r2SCAN gives a (111) film of Nb (about 8 Å thick) a calculated VBM–CBM gap of 0.00 eV.
r2SCAN gives the (11-20) facet of Ga2NAs (P3m1, #156) (3.6 Å film) a CBM depth below vacuum of 3.16 eV.
LDA gives a sheet of BN (P-6m2) (2 layers) (remark: doubtful) a CBM depth below vacuum of 1.95 eV. Measurements on BN (cubic, F-43m) find an electron affinity of -0.3 eV.
PBE gives the (010) facet of Ge2N2O (Cmc21, #36) (5.8 Å film) a calculated VBM–CBM gap of 1.50 eV.
PBEsol predicts that the (110) surface of Mg2PtAg (P4/mmm) (4.4 Å film) (remark: doubtful) has a density of electronic states g(E) within roughly 0.2 eV on either side of the Fermi level of 0.411 states/eV per atom.
PBEsol predicts that the (100) facet of LaSi2TaO8 (I-4m2, #119) (3.4 Å film) has an ionization potential (IP) of 6.73 eV.
PBE gives the (001) surface of orthorhombic MnP (Pnma) (11.7 Å film) a surface energy σ of 1.95 J m-2.
LDA predicts that the (010) facet of K3Na2Cl5 (Immm, #71) (9.1 Å film) has a calculated VBM–CBM gap of 4.78 eV.
PBEsol predicts that the (311) facet of face-centered cubic nickel (9.4 Å film) has a vacuum work function of 4.82 eV. Experimentally, Ni (Fm-3m) has a work function of 5.35 eV.
LDA predicts that PbCdSeS (I-4m2, #119) has a density of electronic states g(E) within roughly 0.4 eV on either side of the Fermi level of 0.162 states/eV per atom.
r2SCAN+D3(BJ) predicts that Cd2Sn2AsP3 (C2, #5) has a calculated VBM–CBM gap of 0.57 eV.
PBE gives the (001) facet of tungsten carbide (Cmcm, #63) (4.5 Å film) a vacuum work function of 4.55 eV. Experiment gives WC (P-6m2) a work function of 4.3 eV.
PBEsol gives Al5GaN6 (P31m, #157) a bulk modulus of 200 GPa.
PBEsol predicts that C substituting for N (next to 1 Nb and 1 Ta) in Ta3NbN4O4 (Cm) (12.5% C) has a net μ_spin per cell of 1 Bohr magnetons and a largest on-site spin moment of 0.300 Bohr magnetons.
PBEsol predicts that PdIn4 (Ccce, #68) has a density of electronic states g(E) within roughly 0.4 eV on either side of the Fermi level of 0.490 states/eV per atom.
r2SCAN gives the (001) facet of CoNiSi2 (P21, #4) (4.5 Å film) a density of electronic states g(E) within roughly 0.2 eV on either side of the Fermi level of 0.506 states/eV per atom.
PBEsol predicts that tin-site aluminum (Al_{Sn}) (site 2 of 6) in Sn6C5Ge (P3m1, #156) (1 in 18) has a density of electronic states g(E) within roughly 0.4 eV on either side of the Fermi level of 0.111 states/eV per atom.
PBEsol gives the (11-20) facet of CuPt-ordered InGaAs2 (10.4 Å film) an ionization potential (IP) of 4.91 eV.
HSE06 predicts that the (11-20) facet of strontium cerate (P3m1, #156) (7.7 Å film) has a CBM depth below vacuum of 1.60 eV.
PBEsol predicts that the (010) facet of PtNiGeSi (P21/m, #11) (5.3 Å film) has a density of electronic states g(E) within roughly 0.2 eV on either side of the Fermi level of 0.502 states/eV per atom.
PBEsol predicts that tellurium-site chlorine (Cl_{Te}) (6-fold site) in a sheet of GeIn2Te4 (25% Cl) (remark: doubtful) has a vacuum work function of 4.43 eV.
MACE-MPA-0 (machine-learned potential) gives a neutral missing aluminum atom (v_{Al}) in HfAl (P4/mmm, #123) (32-atom cell, Al-rich) a defect formation enthalpy ΔH_f of 2.54 eV.
PBE predicts that a neutral silicon antisite on the germanium site (Si_{Ge}) in Si7Ge (Cm, #8) (32-atom cell, Si-rich) has a defect formation enthalpy ΔH_f of 0.15 eV.
rSCAN predicts that ZrRe2 (P63/mmc, #194) has a density of electronic states g(E) within roughly 0.4 eV on either side of the Fermi level of 0.864 states/eV per atom.